First-principles data

Q: What does PBE+U give for cubic TiS2 (Fd-3m) (at 6 GPa)?
A: The computed band gap is 0.00 eV.
When TiS2 (C6 (CdI2 type), P-3m1) at ambient pressure is measured, the optical gap is 0.7 eV (298 K, near-stoichiometric, slightly Ti-rich).

Task: estimate the PBE+D3(BJ) result for Ru2Br3I3 (No. 38) ((100)-plane biaxial strain: +2.4%, cell clamped out of plane).
Answer: density of states N(E) averaged over approximately EF ± 0.2 eV 0.790 states/eV per atom, total energy per atom referenced to zero strain 2.958 meV atom⁻¹ and half-trace of the in-plane stress tensor (compression negative) 0.662 GPa

Q: What does SevenNet-l3i5 (machine-learned potential) give for In (No. 229) (under uniaxial strain of -1% in the [111] direction)?
A: The total energy per atom referenced to zero strain is -0.019 meV atom⁻¹ and the uniaxial stress (tension positive) is 0.022 GPa.

Task: estimate the PBE result for cubic Ag2O (remark: doubtful).
Answer: Voigt–Reuss–Hill shear modulus 1.05 GPa, Young's modulus (Voigt–Reuss–Hill average) 3.14 GPa, elastic constant C11 73.41 GPa, elastic constant C12 71.78 GPa, elastic constant C44 1.25 GPa and Hill-averaged Poisson ratio 0.493

Task: estimate the PBE result for AgBr (No. 63).
Answer: directionally averaged hole effective mass (harmonic mean) 0.768 m_0
Experiment gives AgBr (Fm-3m) a hole mass of 1.1 m_e (polaron mass, cyclotron resonance).

Q: What does PBE+D3(BJ) give for InGa3TeSe3 (No. 156) (ε_biax = +1% in the (0001) plane)?
A: The total energy per atom referenced to zero strain is 1.360 meV atom⁻¹ and the half-trace of the in-plane stress tensor (compression negative) is 0.860 GPa.

Q: What does PBEsol give for Ga4TeSe2S (No. 8)?
A: The directionally averaged hole effective mass (harmonic mean) is 0.280 m_0.

Q: What does r²SCAN give for a sheet of SnS2 (+1.5% biaxial strain in its plane) (remark: without LO-TO splitting)?
A: The maximum zone-center phonon frequency (no LO-TO splitting) is 351 cm^-1.

Q: What does SCAN give for Na2TaNbO6 (No. 148) (remark: doubtful: it includes the strain energy of another functional's geometry)?
A: The ΔEf is -2.86 eV per atom.

Task: estimate the PBE result for TiMoC (I-4m2) (+0.5% biaxial strain in the (001) plane).
Answer: computed band gap 0.00 eV

Q: What does PBE give for MnFeNi2 (No. 47)?
A: The density of states N(E) averaged over approximately EF ± 0.4 eV is 0.941 states/eV per atom and the max. atomic spin moment ms is 2.882 μ_B.

Task: estimate the PBE result for Sc4In3N7 (C2/m) (+1% uniaxial strain along [010]).
Answer: longest N–X distance (X = first-shell neighbor) 2.355 Å and average lateral strain -0.280 %

Q: What does PBE give for HfZrVN3 (No. 156) (remark: doubtful)?
A: The ΔEf is -1.42 eV per atom.

Q: What does PBE give for WMoN2 (No. 194) (ε_biax = -1.6% in the (0001) plane)?
A: The V/N is 9.9 A^3/atom.

Task: estimate the PBE result for PbSnBi2 (P3m1) (-0.75% biaxial strain in the (0001) plane).
Answer: lattice parameter a 5.023 Å, cell length c 7.024 Å, density 8.050 g cm⁻³, mean nearest-neighbor separation 3.152 Å, smallest first-neighbour distance of tin 3.149 Å and longest Sn–X distance (X = first-shell neighbor) 3.695 Å

Task: estimate the MACE-MPA-0 (machine-learned potential) result for HfGeO4 (P21/c) (remark: without LO-TO splitting).
Answer: maximum zone-center phonon frequency (no LO-TO splitting) 759 cm^-1

Q: What does PBE give for Cs2Pb2Cl3Br3 (No. 115) ((001)-plane biaxial strain: +3%, cell clamped out of plane)?
A: The directionally averaged hole effective mass (harmonic mean) is 0.227 m_0 and the half-trace of the in-plane stress tensor (compression negative) is 1.311 GPa.

Q: What does PBEsol give for PdAu3 (No. 187)?
A: The elastic constant C13 is 132.7 GPa, the elastic constant C33 is 246.9 GPa, the elastic constant C44 is 25.74 GPa, the Hill-averaged Poisson ratio is 0.404, the longitudinal wave velocity of the polycrystalline aggregate is 3.605 km/s and the transverse elastic wave velocity in the polycrystal is 1.446 km/s.

Q: What does PBE give for α-Ga2O3 (R-3c) (+1.5% uniaxial strain along [1-100])?
A: The computed min. direct gap is 2.901 eV.
Experimentally, unstrained Ga2O3 (α (corundum), R-3c) has a smallest direct gap of 5.3 eV.

Task: estimate the LDA result for ScSbTe3 (No. 156).
Answer: ΔEf -0.49 eV per atom

Q: What does PBE give for Pb2ZrTiO6 (No. 123) (relaxed from Cmmm)?
A: The V/N is 13.6 A^3/atom.

Task: estimate the GLLB-SC result for CaZn3O4 (No. 121).
Answer: directionally averaged hole effective mass (harmonic mean) 1.486 m_0

Task: estimate the MACE-MPA-0 (machine-learned potential) result for Ta3W2Pt5 (No. 123).
Answer: ΔEf -0.47 eV per atom

Task: estimate the MS2 result for Pt2GeSi (No. 26).
Answer: density of states N(E) averaged over approximately EF ± 0.2 eV 0.244 states/eV per atom

Task: estimate the MACE-MPA-0 (machine-learned potential) result for GdPt3 (No. 221).
Answer: bulk modulus 180 GPa

Task: estimate the PET-MAD-S 1.6 (machine-learned potential) result for HgZnSSe (No. 156).
Answer: V/N 24.4 A^3/atom

Task: estimate the PBE result for ZrMoN2 (No. 187).
Answer: ΔEf -0.86 eV per atom

Q: What does LAK give for AgLiCu2Te2 (P-3m1) (on the lattice of NaLiCu2Te2) (remark: doubtful: the gap is so narrow that the bands may be crossed or inverted)?
A: The computed min. direct gap is 0.626 eV.

Task: estimate the r²SCAN result for PtNi3Al4 (No. 146) (remark: doubtful).
Answer: density of states N(E) averaged over approximately EF ± 0.2 eV 0.237 states/eV per atom

Task: estimate the r2SCAN+rVV10 result for GeSc4Te7 (No. 164).
Answer: ΔEf -1.16 eV per atom

Q: What does PBEsol give for CeRh2P2 (No. 129)?
A: The lattice parameter a is 4.109 Å, the cell length c is 9.414 Å, the density is 8.524 g cm⁻³ and the mean nearest-neighbor separation is 2.495 Å.

Q: What does PBEsol give for KHP2O6 (R32)?
A: The V/N is 8.0 A^3/atom.